Computed values

Sr3Ca3SnS8 (space group R-3m), electrons by HSE06 + spin-orbit coupling => Seebeck coefficient S at T = 300 K and doping concentration 1e+18 cm⁻³ -368 μV/K, Seebeck coefficient S at T = 300 K and doping concentration 1e+19 cm⁻³ -182 μV/K, Seebeck coefficient S at T = 300 K and doping concentration 1e+20 cm⁻³ -54 μV/K
stannite Cu₂ZnGeS₄, electron carriers by r2SCAN + spin-orbit coupling (remark: The undoped crystal's own electrons and holes change the coefficient by 10 μV/K or more up to 10¹⁸ per cm³ at 900 K, and the second set's often at heavier doping and lower temperature too. Those values hang on the gap, and on giving electrons and holes the same relaxation time. r2SCAN usually makes a gap too narrow. HSE06 gives these bands a gap of 1.64 eV) => Seebeck coefficient S at T = 300 K and doping concentration 1e+18 cm⁻³ -280 μV/K, Seebeck coefficient S at T = 300 K and doping concentration 1e+19 cm⁻³ -119 μV/K, Seebeck coefficient S at T = 300 K and doping concentration 1e+20 cm⁻³ -76 μV/K, Seebeck coefficient S at T = 300 K and doping concentration 1e+21 cm⁻³ -27 μV/K
orthorhombic Ba₂YInS₅ (space group Cmc2₁), electron carriers by HSE06 + spin-orbit coupling => Seebeck coefficient S at T = 300 K and doping concentration 1e+18 cm⁻³ -360 μV/K, Seebeck coefficient S at T = 300 K and doping concentration 1e+19 cm⁻³ -176 μV/K, Seebeck coefficient S at T = 300 K and doping concentration 1e+20 cm⁻³ -61 μV/K
tetragonal Cu₂ZnTiS₄ (space group I4̄2m), electron carriers by r2SCAN + spin-orbit coupling (remark: The undoped crystal's own electrons and holes change the coefficient by 10 μV/K or more up to 10¹⁸ per cm³ at 600 K and up to 10¹⁹ at 900 K, and the second set's often at heavier doping and lower temperature too. Those values hang on the gap, and on giving electrons and holes the same relaxation time. r2SCAN usually makes a gap too narrow. HSE06 gives these bands a gap of 1.64 eV) => Seebeck coefficient S at T = 300 K and doping concentration 1e+18 cm⁻³ -532 μV/K, Seebeck coefficient S at T = 300 K and doping concentration 1e+19 cm⁻³ -336 μV/K, Seebeck coefficient S at T = 300 K and doping concentration 1e+20 cm⁻³ -158 μV/K, Seebeck coefficient S at T = 300 K and doping concentration 1e+21 cm⁻³ -57 μV/K
stannite Cu2HgGeS4 (space group I-42m), holes by HSE06 + spin-orbit coupling => Seebeck coefficient S at T = 300 K and doping concentration 1e+18 cm⁻³ 511 μV/K, Seebeck coefficient S at T = 300 K and doping concentration 1e+19 cm⁻³ 323 μV/K, Seebeck coefficient S at T = 300 K and doping concentration 1e+20 cm⁻³ 176 μV/K, Seebeck coefficient S at T = 300 K and doping concentration 1e+21 cm⁻³ 63 μV/K
jadeite (NaAlSi2O6) (space group C2/c), electrons by HSE06 + spin-orbit coupling => Seebeck coefficient S at T = 300 K and doping concentration 1e+18 cm⁻³ -386 μV/K, Seebeck coefficient S at T = 300 K and doping concentration 1e+19 cm⁻³ -197 μV/K, Seebeck coefficient S at T = 300 K and doping concentration 1e+20 cm⁻³ -60 μV/K
rhombohedral YAlO₃ (space group R3̄c), hole carriers by r2SCAN + spin-orbit coupling => Seebeck coefficient S at T = 300 K and doping concentration 1e+18 cm⁻³ 566 μV/K, Seebeck coefficient S at T = 300 K and doping concentration 1e+19 cm⁻³ 371 μV/K, Seebeck coefficient S at T = 300 K and doping concentration 1e+20 cm⁻³ 195 μV/K, Seebeck coefficient S at T = 300 K and doping concentration 1e+21 cm⁻³ 111 μV/K
tetragonal ordered Hg₀.₅Cd₀.₂₅Zn₀.₂₅S (space group I4̄2m), hole carriers by HSE06 + spin-orbit coupling => Seebeck coefficient S at T = 300 K and doping concentration 1e+18 cm⁻³ 543 μV/K, Seebeck coefficient S at T = 300 K and doping concentration 1e+19 cm⁻³ 347 μV/K, Seebeck coefficient S at T = 300 K and doping concentration 1e+20 cm⁻³ 169 μV/K, Seebeck coefficient S at T = 300 K and doping concentration 1e+21 cm⁻³ 62 μV/K
triclinic C₄H₁₂F₂Ga₂N₂O₈P₂ (space group P1̄), electron carriers by HSE06 + spin-orbit coupling => Seebeck coefficient S at T = 300 K and doping concentration 1e+18 cm⁻³ -451 μV/K, Seebeck coefficient S at T = 300 K and doping concentration 1e+19 cm⁻³ -257 μV/K, Seebeck coefficient S at T = 300 K and doping concentration 1e+20 cm⁻³ -95 μV/K, Seebeck coefficient S at T = 300 K and doping concentration 1e+21 cm⁻³ -20 μV/K
Li3NbO4 (space group I-43m), holes by r2SCAN + spin-orbit coupling (remark: The holes are so heavy that they may hop rather than move in bands, which the calculation assumes) => Seebeck coefficient S at T = 300 K and doping concentration 1e+18 cm⁻³ 828 μV/K, Seebeck coefficient S at T = 300 K and doping concentration 1e+19 cm⁻³ 630 μV/K, Seebeck coefficient S at T = 300 K and doping concentration 1e+20 cm⁻³ 432 μV/K, Seebeck coefficient S at T = 300 K and doping concentration 1e+21 cm⁻³ 238 μV/K
Cd4Te3S (space group Pmm2), electrons by HSE06 + spin-orbit coupling => Seebeck coefficient S at T = 300 K and doping concentration 1e+18 cm⁻³ -220 μV/K, Seebeck coefficient S at T = 300 K and doping concentration 1e+19 cm⁻³ -75 μV/K, Seebeck coefficient S at T = 300 K and doping concentration 1e+20 cm⁻³ -21 μV/K
monoclinic Sr₂CaIn₂As₄ (space group C2/m), hole carriers by r2SCAN + spin-orbit coupling (remark: The undoped crystal's own electrons and holes change the coefficient by 10 μV/K or more up to 10¹⁸ per cm³ at 600 K and up to 10¹⁹ at 900 K, and the second set's often at heavier doping and lower temperature too. Those values, of which some even have their sign reversed, hang on the gap, and on giving electrons and holes the same relaxation time. r2SCAN usually makes a gap too narrow. HSE06 gives these bands a gap of 0.73 eV) => Seebeck coefficient S at T = 300 K and doping concentration 1e+18 cm⁻³ 499 μV/K, Seebeck coefficient S at T = 300 K and doping concentration 1e+19 cm⁻³ 302 μV/K, Seebeck coefficient S at T = 300 K and doping concentration 1e+20 cm⁻³ 121 μV/K, Seebeck coefficient S at T = 300 K and doping concentration 1e+21 cm⁻³ 40 μV/K
tetragonal Cu₂HgSiS₄ (space group I4̄2m), electron carriers by HSE06 + spin-orbit coupling => Seebeck coefficient S at T = 300 K and doping concentration 1e+18 cm⁻³ -302 μV/K, Seebeck coefficient S at T = 300 K and doping concentration 1e+19 cm⁻³ -128 μV/K, Seebeck coefficient S at T = 300 K and doping concentration 1e+20 cm⁻³ -37 μV/K
α-Hf₂O(PO₄)₂ (space group C2/m), hole carriers by HSE06 + spin-orbit coupling => Seebeck coefficient S at T = 300 K and doping concentration 1e+18 cm⁻³ 707 μV/K, Seebeck coefficient S at T = 300 K and doping concentration 1e+19 cm⁻³ 509 μV/K, Seebeck coefficient S at T = 300 K and doping concentration 1e+20 cm⁻³ 311 μV/K, Seebeck coefficient S at T = 300 K and doping concentration 1e+21 cm⁻³ 125 μV/K
monoclinic BaInTaO₅ (space group C2/c), hole carriers by r2SCAN + spin-orbit coupling => Seebeck coefficient S at T = 300 K and doping concentration 1e+18 cm⁻³ 700 μV/K, Seebeck coefficient S at T = 300 K and doping concentration 1e+19 cm⁻³ 502 μV/K, Seebeck coefficient S at T = 300 K and doping concentration 1e+20 cm⁻³ 304 μV/K, Seebeck coefficient S at T = 300 K and doping concentration 1e+21 cm⁻³ 114 μV/K
orthorhombic Ba₂InSbSe₅ (space group Cmc2₁), hole carriers by r2SCAN + spin-orbit coupling (remark: The undoped crystal's own electrons and holes change the coefficient by 10 μV/K or more up to 10¹⁸ per cm³ at 900 K, and the second set's often at heavier doping and lower temperature too. Those values hang on the gap, and on giving electrons and holes the same relaxation time. r2SCAN usually makes a gap too narrow. HSE06 gives these bands a gap of 1.45 eV) => Seebeck coefficient S at T = 300 K and doping concentration 1e+18 cm⁻³ 527 μV/K, Seebeck coefficient S at T = 300 K and doping concentration 1e+19 cm⁻³ 332 μV/K, Seebeck coefficient S at T = 300 K and doping concentration 1e+20 cm⁻³ 156 μV/K, Seebeck coefficient S at T = 300 K and doping concentration 1e+21 cm⁻³ 26 μV/K
cubic Cu₃N (space group Pm3̄m), electron carriers by HSE06 + spin-orbit coupling => Seebeck coefficient S at T = 300 K and doping concentration 1e+18 cm⁻³ -450 μV/K, Seebeck coefficient S at T = 300 K and doping concentration 1e+19 cm⁻³ -256 μV/K, Seebeck coefficient S at T = 300 K and doping concentration 1e+20 cm⁻³ -94 μV/K, Seebeck coefficient S at T = 300 K and doping concentration 1e+21 cm⁻³ -22 μV/K
monoclinic In₂Se₅ (space group Cc), hole carriers by HSE06 + spin-orbit coupling => Seebeck coefficient S at T = 300 K and doping concentration 1e+18 cm⁻³ 600 μV/K, Seebeck coefficient S at T = 300 K and doping concentration 1e+19 cm⁻³ 403 μV/K, Seebeck coefficient S at T = 300 K and doping concentration 1e+20 cm⁻³ 214 μV/K, Seebeck coefficient S at T = 300 K and doping concentration 1e+21 cm⁻³ 68 μV/K
orthorhombic Sr₂ZnSbP (space group Cmc2₁), electron carriers by HSE06 + spin-orbit coupling => Seebeck coefficient S at T = 300 K and doping concentration 1e+18 cm⁻³ -490 μV/K, Seebeck coefficient S at T = 300 K and doping concentration 1e+19 cm⁻³ -294 μV/K, Seebeck coefficient S at T = 300 K and doping concentration 1e+20 cm⁻³ -112 μV/K, Seebeck coefficient S at T = 300 K and doping concentration 1e+21 cm⁻³ -15 μV/K
SrCa3Te4 (space group Cmmm), electrons by r2SCAN + spin-orbit coupling => Seebeck coefficient S at T = 300 K and doping concentration 1e+18 cm⁻³ -487 μV/K, Seebeck coefficient S at T = 300 K and doping concentration 1e+19 cm⁻³ -291 μV/K, Seebeck coefficient S at T = 300 K and doping concentration 1e+20 cm⁻³ -118 μV/K, Seebeck coefficient S at T = 300 K and doping concentration 1e+21 cm⁻³ -30 μV/K
anticotunnite Li₂O, hole carriers by r2SCAN + spin-orbit coupling => Seebeck coefficient S at T = 300 K and doping concentration 1e+18 cm⁻³ 676 μV/K, Seebeck coefficient S at T = 300 K and doping concentration 1e+19 cm⁻³ 479 μV/K, Seebeck coefficient S at T = 300 K and doping concentration 1e+20 cm⁻³ 291 μV/K, Seebeck coefficient S at T = 300 K and doping concentration 1e+21 cm⁻³ 133 μV/K
orthorhombic Ca₂TiO₄ (space group Pnma), electron carriers by HSE06 + spin-orbit coupling => Seebeck coefficient S at T = 300 K and doping concentration 1e+18 cm⁻³ -479 μV/K, Seebeck coefficient S at T = 300 K and doping concentration 1e+19 cm⁻³ -284 μV/K, Seebeck coefficient S at T = 300 K and doping concentration 1e+20 cm⁻³ -113 μV/K, Seebeck coefficient S at T = 300 K and doping concentration 1e+21 cm⁻³ -30 μV/K
trigonal Ba₂Zn₂O₂TeSe (space group P3m1), hole carriers by HSE06 + spin-orbit coupling => Seebeck coefficient S at T = 300 K and doping concentration 1e+18 cm⁻³ 421 μV/K, Seebeck coefficient S at T = 300 K and doping concentration 1e+19 cm⁻³ 223 μV/K, Seebeck coefficient S at T = 300 K and doping concentration 1e+20 cm⁻³ 51 μV/K
monoclinic Tl₄O₃ (space group P2₁/m), electron carriers by HSE06 + spin-orbit coupling => Seebeck coefficient S at T = 300 K and doping concentration 1e+18 cm⁻³ -380 μV/K, Seebeck coefficient S at T = 300 K and doping concentration 1e+19 cm⁻³ -192 μV/K, Seebeck coefficient S at T = 300 K and doping concentration 1e+20 cm⁻³ -63 μV/K
3R-MoTe₂, electron carriers by HSE06 + spin-orbit coupling => Seebeck coefficient S at T = 300 K and doping concentration 1e+18 cm⁻³ -566 μV/K, Seebeck coefficient S at T = 300 K and doping concentration 1e+19 cm⁻³ -375 μV/K, Seebeck coefficient S at T = 300 K and doping concentration 1e+20 cm⁻³ -211 μV/K, Seebeck coefficient S at T = 300 K and doping concentration 1e+21 cm⁻³ -75 μV/K
monoclinic Ca(BF₄)₂ (space group C2/m), hole carriers by r2SCAN + spin-orbit coupling (remark: The holes are so heavy that they may hop rather than move in bands, which the calculation assumes) => Seebeck coefficient S at T = 300 K and doping concentration 1e+18 cm⁻³ 820 μV/K, Seebeck coefficient S at T = 300 K and doping concentration 1e+19 cm⁻³ 621 μV/K, Seebeck coefficient S at T = 300 K and doping concentration 1e+20 cm⁻³ 423 μV/K, Seebeck coefficient S at T = 300 K and doping concentration 1e+21 cm⁻³ 227 μV/K
rhombohedral AgBiIn₄S₈ (space group R3m), electron carriers by r2SCAN + spin-orbit coupling (remark: The undoped crystal's own electrons and holes change the coefficient by 10 μV/K or more up to 10¹⁹ per cm³ at 600 K and up to 10¹⁹ at 900 K, and the second set's often at heavier doping and lower temperature too. Those values hang on the gap, and on giving electrons and holes the same relaxation time. r2SCAN usually makes a gap too narrow. HSE06 gives these bands a gap of 0.66 eV) => Seebeck coefficient S at T = 300 K and doping concentration 1e+18 cm⁻³ -309 μV/K, Seebeck coefficient S at T = 300 K and doping concentration 1e+19 cm⁻³ -131 μV/K, Seebeck coefficient S at T = 300 K and doping concentration 1e+20 cm⁻³ -31 μV/K
triclinic C₁₆H₁₂Ag₂N₈ (space group P1̄), electron carriers by HSE06 + spin-orbit coupling (remark: The electrons are so heavy that they may hop rather than move in bands, which the calculation assumes) => Seebeck coefficient S at T = 300 K and doping concentration 1e+18 cm⁻³ -663 μV/K, Seebeck coefficient S at T = 300 K and doping concentration 1e+19 cm⁻³ -464 μV/K, Seebeck coefficient S at T = 300 K and doping concentration 1e+20 cm⁻³ -267 μV/K, Seebeck coefficient S at T = 300 K and doping concentration 1e+21 cm⁻³ -71 μV/K
rhombohedral BiZnO₃ (space group R3), electron carriers by HSE06 + spin-orbit coupling => Seebeck coefficient S at T = 300 K and doping concentration 1e+18 cm⁻³ -486 μV/K, Seebeck coefficient S at T = 300 K and doping concentration 1e+19 cm⁻³ -290 μV/K, Seebeck coefficient S at T = 300 K and doping concentration 1e+20 cm⁻³ -119 μV/K, Seebeck coefficient S at T = 300 K and doping concentration 1e+21 cm⁻³ -31 μV/K
Ca2Ga2O5 (space group Ima2), electrons by HSE06 + spin-orbit coupling => Seebeck coefficient S at T = 300 K and doping concentration 1e+18 cm⁻³ -353 μV/K, Seebeck coefficient S at T = 300 K and doping concentration 1e+19 cm⁻³ -168 μV/K, Seebeck coefficient S at T = 300 K and doping concentration 1e+20 cm⁻³ -47 μV/K
monoclinic AgInTeS (space group Cc), electron carriers by r2SCAN + spin-orbit coupling (remark: The undoped crystal's own electrons and holes change the coefficient by 10 μV/K or more up to 10¹⁸ per cm³ at 900 K, and the second set's often at heavier doping and lower temperature too. Those values hang on the gap, and on giving electrons and holes the same relaxation time. r2SCAN usually makes a gap too narrow. HSE06 gives these bands a gap of 1.09 eV) => Seebeck coefficient S at T = 300 K and doping concentration 1e+18 cm⁻³ -209 μV/K, Seebeck coefficient S at T = 300 K and doping concentration 1e+19 cm⁻³ -71 μV/K, Seebeck coefficient S at T = 300 K and doping concentration 1e+20 cm⁻³ -22 μV/K
monoclinic NaAuSe₂ (space group P2₁/c), electron carriers by r2SCAN + spin-orbit coupling (remark: The undoped crystal's own electrons and holes change the coefficient by 10 μV/K or more up to 10¹⁸ per cm³ at 900 K, and the second set's often at heavier doping and lower temperature too. Those values hang on the gap, and on giving electrons and holes the same relaxation time. r2SCAN usually makes a gap too narrow. HSE06 gives these bands a gap of 1.56 eV) => Seebeck coefficient S at T = 300 K and doping concentration 1e+18 cm⁻³ -651 μV/K, Seebeck coefficient S at T = 300 K and doping concentration 1e+19 cm⁻³ -453 μV/K, Seebeck coefficient S at T = 300 K and doping concentration 1e+20 cm⁻³ -260 μV/K, Seebeck coefficient S at T = 300 K and doping concentration 1e+21 cm⁻³ -91 μV/K